Computed values

C-type Sc2O3, vacancy-vacancy pair (V_{Sc}–V_{O}), charge -3, on the Sc site with 6 O at 2.12 Å, atom: Sc with 5 O at 2.07 to 2.23 Å, 2.0 Å from the defect; r²SCAN ΔSCF (remark: such values missed their lab check, which had only other elements); Sc 2p BE shift referenced to the same crystallographic site in the pristine host: -1.93 eV; Sc 2p binding energy minus its site-averaged value in the defect-free lattice: -1.95 eV; Sc 2p initial-state CLS vs. the equivalent site in defect-free bulk: -0.83 eV; ΔE_B(Sc 2p) due to final-state effects (vs. the same site in the pristine host): -1.10 eV